TM gives monoclinic YSc3O8 (space group Cm) (remark: doubtful) a directional harmonic mean hole mass ⟨1/m_h*⟩⁻¹ of 2.674 mₑ. r2SCAN gives rhombohedral YScIn2N4 (space group R-3m) a directional harmonic mean hole mass ⟨1/m_h*⟩⁻¹ of 0.625 mₑ. PBEsol gives tetragonal ordered Hg0.2Mg0.8S (space group I-4m2) a directional harmonic mean hole mass ⟨1/m_h*⟩⁻¹ of 0.750 mₑ, an arithmetic mean of the Voigt and Reuss shear moduli of 17.41 GPa, a modulus of elasticity (Hill average) of 47.48 GPa, an elastic stiffness constant C11 of 88.47 GPa and an elastic stiffness constant C12 of 36.26 GPa. mBJ gives monoclinic BiGaO3 (space group Cm) a directional harmonic mean hole mass ⟨1/m_h*⟩⁻¹ of 1.173 mₑ. M11-L gives MgHgZn2Te4 (space group P-4m2) a directional harmonic mean hole mass ⟨1/m_h*⟩⁻¹ of 0.404 mₑ. PBEsol predicts that tetragonal ordered Na0.5Li1.5Se (space group P-4m2) has a directional harmonic mean hole mass ⟨1/m_h*⟩⁻¹ of 0.655 mₑ, an arithmetic mean of the Voigt and Reuss shear moduli of 17.95 GPa, a modulus of elasticity (Hill average) of 45.36 GPa, an elastic stiffness constant C11 of 58.67 GPa and an elastic stiffness constant C12 of 19.23 GPa. r2SCAN+rVV10 predicts that trigonal GaSi2HS (space group P3m1) (remark: doubtful) has a directional harmonic mean hole mass ⟨1/m_h*⟩⁻¹ of 0.295 mₑ. PBEsol gives cubic Ba2MgSeO6 (space group Fm-3m) (remark: doubtful) a directional harmonic mean hole mass ⟨1/m_h*⟩⁻¹ of 1.321 mₑ. r2SCAN predicts that tetragonal ordered Mg0.25Hg0.5Zn0.25Te (space group I-42m) has a directional harmonic mean hole mass ⟨1/m_h*⟩⁻¹ of 0.164 mₑ and a Γ-point frequency of the computational cell's topmost phonon branch of 243.7 cm^-1. PBEsol predicts that rhombohedral FrBe2BO3F2 (space group R32) has a directional harmonic mean hole mass ⟨1/m_h*⟩⁻¹ of 2.385 mₑ, an arithmetic mean of the Voigt and Reuss shear moduli of 35.05 GPa, a modulus of elasticity (Hill average) of 87.40 GPa, an elastic stiffness constant C11 of 191.1 GPa and an elastic stiffness constant C12 of 56.39 GPa. PBEsol gives K2AcSbTe4 (space group P2/m) (remark: doubtful) a directional harmonic mean hole mass ⟨1/m_h*⟩⁻¹ of 0.615 mₑ. PBEsol predicts that Rb3LuBr4Cl2 (space group P-1) (remark: doubtful) has a directional harmonic mean hole mass ⟨1/m_h*⟩⁻¹ of 4.241 mₑ.